DFT results

Within r2SCAN, Ti2V5C4N3 (space group R-3m) (spin-orbit: if heavy) is found to have a r2SCAN resistivity of a square wire of width 8 nm at 300 K, including any spin-orbit correction of 89.7 μΩ·cm.
Within r2SCAN, Y5GaSe4 (space group I4/m) (spin-orbit: if heavy) is found to have a r2SCAN resistivity of a square wire of width 8 nm at 300 K, including any spin-orbit correction of 40.1 μΩ·cm.
Y3C12P2 (space group No. 164) (spin-orbit: if heavy) was studied in r2SCAN, where its r2SCAN resistivity of a square wire of width 8 nm at 300 K, including any spin-orbit correction equals 28.6 μΩ·cm.
Within r2SCAN, rock-salt indium monophosphide is found to have a r2SCAN resistivity of a square wire of width 8 nm at 300 K, including any spin-orbit correction of 49.8 μΩ·cm, a r2SCAN Drude scattering time τ of electrons at 300 K, including any SOC correction of 3.1 fs, a phonon-limited resistivity at 77 K from the Ziman formula (r2SCAN, including any spin-orbit correction) of 7.01 μΩ·cm, a plasma frequency (r2SCAN, with any SOC correction) of 6.20 eV, a temperature coefficient of the phonon-limited resistivity at 300 K (r2SCAN, with any spin-orbit correction) of 0.356 % per K and a resistivity along the most resistive direction divided by that along the least resistive (r²SCAN, any spin-orbit correction included) of 1.00.
Within r2SCAN, Pd6Zn7 (space group Immm) (spin-orbit: if heavy) is found to have a r2SCAN resistivity of a square wire of width 8 nm at 300 K, including any spin-orbit correction of 13.5 μΩ·cm.
Zr2YSrN4 (space group No. 166) (spin-orbit: if heavy) was studied in r2SCAN, where its r2SCAN resistivity of a square wire of width 8 nm at 300 K, including any spin-orbit correction equals 43.3 μΩ·cm.
Within r2SCAN, Zr2Sc3MgN6 (space group No. 12) (spin-orbit: if heavy) is found to have a r2SCAN resistivity of a square wire of width 8 nm at 300 K, including any spin-orbit correction of 44.2 μΩ·cm.
Within r2SCAN, Sc2AsSe (space group P4/mmm) (spin-orbit: if heavy) is found to have a r2SCAN resistivity of a square wire of width 8 nm at 300 K, including any spin-orbit correction of 29.2 μΩ·cm.
Nb5S4 (space group No. 87) was studied in r2SCAN, where its r2SCAN resistivity of a square wire of width 8 nm at 300 K, including any spin-orbit correction equals 89.9 μΩ·cm, its Drude scattering time τ at 300 K equals 5.1 fs, its phonon-limited resistivity at 77 K from the Ziman formula (r2SCAN, including any spin-orbit correction) equals 15.37 μΩ·cm, its plasma energy ħω_p (r2SCAN) equals 3.07 eV, its temperature coefficient of the phonon-limited resistivity at 300 K (r2SCAN, with any spin-orbit correction) equals 0.369 % per K and its resistivity along the most resistive direction divided by that along the least resistive (r²SCAN, any spin-orbit correction included) equals 1.61.
Within r2SCAN, distrontium nitride (space group No. 166) (spin-orbit: if heavy) is found to have a r2SCAN resistivity of a square wire of width 8 nm at 300 K, including any spin-orbit correction of 28.2 μΩ·cm.
Within r2SCAN, B2 AgLi (spin-orbit: if heavy) is found to have a r2SCAN resistivity of a square wire of width 8 nm at 300 K, including any spin-orbit correction of 16.5 μΩ·cm.
Within r2SCAN, anti-rutile dititanium nitride (spin-orbit: if heavy) is found to have a r2SCAN resistivity of a square wire of width 8 nm at 300 K, including any spin-orbit correction of 18.5 μΩ·cm.
Within r2SCAN, Zr7N6Cl2 (space group No. 164) (spin-orbit: if heavy) is found to have a r2SCAN resistivity of a square wire of width 8 nm at 300 K, including any spin-orbit correction of 63.2 μΩ·cm.
Within r2SCAN, AlZnPd2 (space group No. 225) (spin-orbit: if heavy) is found to have a r2SCAN resistivity of a square wire of width 8 nm at 300 K, including any spin-orbit correction of 18.0 μΩ·cm.
Within r2SCAN, AlB2-type NbB2 (space group P6/mmm) (spin-orbit: if heavy) is found to have a r2SCAN resistivity of a square wire of width 8 nm at 300 K, including any spin-orbit correction of 17.4 μΩ·cm.
Sc3SiSe2 (space group C2/c) was studied in r2SCAN, where its r2SCAN resistivity of a square wire of width 8 nm at 300 K, including any spin-orbit correction equals 45.7 μΩ·cm, its r2SCAN Drude scattering time τ of electrons at 300 K, including any SOC correction equals 17.1 fs, its phonon-limited resistivity at 77 K from the Ziman formula (r2SCAN, including any spin-orbit correction) equals 2.25 μΩ·cm, its plasma frequency (r2SCAN, with any SOC correction) equals 3.76 eV, its temperature coefficient of the phonon-limited resistivity at 300 K (r2SCAN, with any spin-orbit correction) equals 0.386 % per K and its resistivity along the most resistive direction divided by that along the least resistive (r²SCAN, any spin-orbit correction included) equals 1.25.
Within r2SCAN, 211 MAX phase vanadium aluminium carbide (spin-orbit: if heavy) is found to have a r2SCAN resistivity of a square wire of width 8 nm at 300 K, including any spin-orbit correction of 22.0 μΩ·cm.
Within r2SCAN, Nb2Ti3N4 (space group No. 164) (spin-orbit: if heavy) is found to have a r2SCAN resistivity of a square wire of width 8 nm at 300 K, including any spin-orbit correction of 41.9 μΩ·cm.
titanium aluminium carbide 312 MAX phase (spin-orbit: if heavy) was studied in r2SCAN, where its r2SCAN resistivity of a square wire of width 8 nm at 300 K, including any spin-orbit correction equals 23.9 μΩ·cm.
BeTi3B5 (space group No. 51) was studied in r2SCAN, where its r2SCAN resistivity of a square wire of width 8 nm at 300 K, including any spin-orbit correction equals 20.8 μΩ·cm, its r2SCAN Drude scattering time τ of electrons at 300 K, including any SOC correction equals 27.4 fs, its phonon-limited resistivity at 77 K from the Ziman formula (r2SCAN, including any spin-orbit correction) equals 0.25 μΩ·cm, its plasma frequency (r2SCAN, with any SOC correction) equals 4.56 eV, its phonon-limited temperature coefficient of resistivity α (300 K) equals 0.534 % per K and its resistivity along the most resistive direction divided by that along the least resistive (r²SCAN, any spin-orbit correction included) equals 1.52.
Pd8YCa7 (space group No. 25) was studied in r2SCAN, where its r2SCAN resistivity of a square wire of width 8 nm at 300 K, including any spin-orbit correction equals 22.4 μΩ·cm, its Drude scattering time τ at 300 K equals 47.1 fs, its phonon-limited resistivity at 77 K from the Ziman formula (r2SCAN, including any spin-orbit correction) equals 1.89 μΩ·cm, its plasma energy ħω_p (r2SCAN) equals 3.35 eV, its temperature coefficient of the phonon-limited resistivity at 300 K (r2SCAN, with any spin-orbit correction) equals 0.346 % per K and its resistivity along the most resistive direction divided by that along the least resistive (r²SCAN, any spin-orbit correction included) equals 2.29.
BeSc2Si3 (space group No. 191) (spin-orbit: if heavy) was studied in r2SCAN, where its r2SCAN resistivity of a square wire of width 8 nm at 300 K, including any spin-orbit correction equals 46.7 μΩ·cm and its density × phonon-limited electrical resistivity at 300 K equals 67.5 μΩ cm g/cm³.
RuSc2Si (space group No. 225) (spin-orbit: if heavy) was studied in r2SCAN, where its r2SCAN resistivity of a square wire of width 8 nm at 300 K, including any spin-orbit correction equals 43.7 μΩ·cm.
Mo4Ti3C7 (space group No. 160) was studied in r2SCAN, where its r2SCAN resistivity of a square wire of width 8 nm at 300 K, including any spin-orbit correction equals 47.8 μΩ·cm, its r2SCAN Drude scattering time τ of electrons at 300 K, including any SOC correction equals 30.2 fs, its phonon-limited resistivity at 77 K from the Ziman formula (r2SCAN, including any spin-orbit correction) equals 1.43 μΩ·cm, its plasma frequency (r2SCAN, with any SOC correction) equals 2.30 eV, its phonon-limited temperature coefficient of resistivity α (300 K) equals 0.512 % per K and its resistivity along the most resistive direction divided by that along the least resistive (r²SCAN, any spin-orbit correction included) equals 6.18.
Ba3Ga2Ge2 (space group Immm) was studied in r2SCAN, where its r2SCAN resistivity of a square wire of width 8 nm at 300 K, including any spin-orbit correction equals 66.1 μΩ·cm, its Drude scattering time τ at 300 K equals 10.3 fs, its phonon-limited resistivity at 77 K from the Ziman formula (r2SCAN, including any spin-orbit correction) equals 21.25 μΩ·cm, its plasma energy ħω_p (r2SCAN) equals 2.16 eV, its temperature coefficient of the phonon-limited resistivity at 300 K (r2SCAN, with any spin-orbit correction) equals 0.345 % per K and its resistivity along the most resistive direction divided by that along the least resistive (r²SCAN, any spin-orbit correction included) equals 14.73.
Be2ZrC2 (space group No. 164) (spin-orbit: if heavy) was studied in r2SCAN, where its r2SCAN resistivity of a square wire of width 8 nm at 300 K, including any spin-orbit correction equals 86.1 μΩ·cm.
Within r2SCAN, Mg2N (space group No. 166) (spin-orbit: if heavy) is found to have a r2SCAN resistivity of a square wire of width 8 nm at 300 K, including any spin-orbit correction of 44.1 μΩ·cm.
AgPd7Ca8 (space group No. 221) (spin-orbit: if heavy) was studied in r2SCAN, where its r2SCAN resistivity of a square wire of width 8 nm at 300 K, including any spin-orbit correction equals 25.9 μΩ·cm.
Within r2SCAN, Al2CoSc (space group No. 63) (spin-orbit: if heavy) is found to have a r2SCAN resistivity of a square wire of width 8 nm at 300 K, including any spin-orbit correction of 32.8 μΩ·cm.
Within r2SCAN, ZnAg3Pd2 (space group No. 123) (spin-orbit: if heavy) is found to have a r2SCAN resistivity of a square wire of width 8 nm at 300 K, including any spin-orbit correction of 18.2 μΩ·cm.
Within r2SCAN, Mg2YCa3C6P4 (space group No. 156) (spin-orbit: if heavy) is found to have a r2SCAN resistivity of a square wire of width 8 nm at 300 K, including any spin-orbit correction of 28.1 μΩ·cm and a density × phonon-limited electrical resistivity at 300 K of 42.9 μΩ cm g/cm³.
Al4Mg3ScB16 (space group No. 191) (spin-orbit: if heavy) was studied in r2SCAN, where its r2SCAN resistivity of a square wire of width 8 nm at 300 K, including any spin-orbit correction equals 27.1 μΩ·cm.